Computed values

| Formula | Symmetry | System | Theory | Remark | Result |
|---|---|---|---|---|---|
| polar orthorhombic (Pca21) Hf0.5Zr0.5O2 with Sc on 6.25% of the cation sites and F on 3.12% of the anion sites | - | stress-free, one quasi-random Hf15Zr15Sc2O62F2 cell | PBEsol | not checked against measurements | average ion-clamped dielectric constant ε∞ 5.24 |
| bulk InP (F-43m) in which 3.7% of the phosphorus sites are occupied by selenium (impurity density 7.3×10²⁰ cm⁻³) | - | non-SOC calculation, ordered array of charge-neutral dopants, undoped r2SCAN+rVV10 cell parameters | LAK on r2SCAN geometries | not checked against measurements | electron–dopant coupling strength (RMS matrix element × cell volume, Δk = 0.62 Å⁻¹, 0.83 eV from the CB edge) 81 eV Å³ |
| low-density a-InGaZnO₄ (ρ = 4.75 g/cm³) | - | H atom (neighbours In at 2.30 Å (which has 5 O); nearest O at 2.24 and 2.29 Å) with the most spin in its sphere at interstitial H (charge 0; as H on metal; nearest metals In at 2.3 Å, In at 2.5 Å, In at 2.6 Å, Ga at 2.7 Å and In at 2.8 Å) | HSE06 on r2SCAN geometries | a learned potential made the glass; the structure isn't a minimum in HSE06; this form is never the stable one in HSE06 | spin-up minus spin-down s-electron count in the atomic PAW sphere 0.311 electrons |
| PH₃ on clean Si₀.₅Ge₀.₅(100)-p(2×2) with buckled dimers | - | coverage 0.82 × 10¹⁴ cm⁻², molecular state | RPBE-D3//r2SCAN+rVV10 | the same calculation in r2SCAN+rVV10 missed its lab check; one random arrangement of the alloy | adsorption energy E_ads (negative = exothermic) -1.00 eV |
| sixfold-coordinated site on ScF₃(100) | - | reaction ScCl3* → Sc vacancy + ScCl3(g) at a top Sc atom (originally bonded to 6 F), 1.62 nm^2 surface supercell | rev-vdW-DF2//r2SCAN+rVV10 | not checked against measurements; a state may be metastable; includes a rearrangement of the surface; the vacancy's form may be peculiar to r2SCAN+rVV10 | desorption energy of the volatile etch product 3.89 eV |
| the reaction SiH3OC(CH3)(CHC(CH3)(O))* → acac* + SiH3* on Ni/Si-terminated NiSi(111) | - | acac: acetylacetonate | harmonic transition-state theory on RPBE//rev-vdW-DF2 | - | log10 of the reverse rate constant in s⁻¹ at 300 °C, per site at unit coverages -0.6; log10 of the reactive sticking probability at 300 °C -7.7 |
| gas-phase reaction AlH2Cl → AlHCl + H | - | - | r2SCAN+rVV10//PBE0-D3(BJ) | not checked against measurements | molar enthalpy of reaction at 298 K 333.0 kJ/mol |
| iridium | Fm3̄m, #225 | freestanding 0.44 nm (111) film, 2 ML, T = 300 K, I ∥ [101̄] | RPBE on rescaled r2SCAN geometries | not checked against measurements | conductance per unit width in the ballistic limit 12.4 G₀/nm; ballistic conductance per unit area 2.14 ×10¹⁵ S/m²; specific ballistic conductance (G/A) divided by its bulk value 1.08; ratio of electrical conductivity to that of the bulk for a common constant relaxation time 0.721 |